First-principles data

| Formula | Symmetry | Case | Theory | Remark | Result |
|---|---|---|---|---|---|
| In5PAs4 | I4/mmm | - | PBEsol | - | electronic density of states near the Fermi level (within about 0.2 eV) 0.536 states/eV per atom; G_H 33.51 GPa; modulus of elasticity (Hill average) 87.26 GPa; stiffness matrix element C11 120.7 GPa; stiffness matrix element C12 66.88 GPa; stiffness matrix element C13 32.31 GPa |
| (0001)-oriented Pd4Sc3Mg2 surface | P-3m1 | 8.7 Å thick film | BEEF-vdW | - | electronic density of states near the Fermi level (within about 0.2 eV) 0.762 states/eV per atom |
| NbZr2Se6 | C2/m | two-dimensional crystal, number of layers: 1 | HSE06+D3(BJ) | - | electronic density of states near the Fermi level (within about 0.2 eV) 0.281 states/eV per atom |
| (100)-oriented Ni2CeSi2 surface | I4/mmm | 8.0 Å thick film | r²SCAN | - | electronic density of states near the Fermi level (within about 0.2 eV) 0.841 states/eV per atom; spin polarization near E_F 15.03 %; highest spin moment of any atom 0.999 μB |
| RhLaSr2 | R3m | - | HSE03 | - | electronic density of states near the Fermi level (within about 0.2 eV) 0.653 states/eV per atom; average electron speed at the Fermi level 2.862 10⁵ m/s |
| In3Ir2 | P-3m1 | - | v2-sregTM | - | electronic density of states near the Fermi level (within about 0.2 eV) 0.607 states/eV per atom |
| (100)-oriented SnPt2Y2 surface | P4/mbm | 7.6 Å thick film | PBEsol | - | electronic density of states near the Fermi level (within about 0.2 eV) 0.611 states/eV per atom |
| (11-20)-oriented AuPt2Sr6 surface | P-31m | 14.8 Å thick film | HISS | doubtful | electronic density of states near the Fermi level (within about 0.2 eV) 0.432 states/eV per atom |
| ZnNiIrTa | I-4m2 | - | MVS | - | electronic density of states near the Fermi level (within about 0.2 eV) 0.282 states/eV per atom; average electron speed at the Fermi level 2.517 10⁵ m/s |
| (11-20)-oriented O3-TiNaS2 surface | R-3m | 13.9 Å thick film | HSE06 | - | electronic density of states near the Fermi level (within about 0.2 eV) 0.251 states/eV per atom |
| Zr3TiMo2N6 | C2/m | (110) surface, 8.9 Å film | r²SCAN+D3(BJ) | - | electronic density of states near the Fermi level (within about 0.2 eV) 0.307 states/eV per atom |
| Mg2Au3Cu | Cmmm | (010) surface, 6.7 Å film | PBEsol | - | electronic density of states near the Fermi level (within about 0.2 eV) 0.382 states/eV per atom |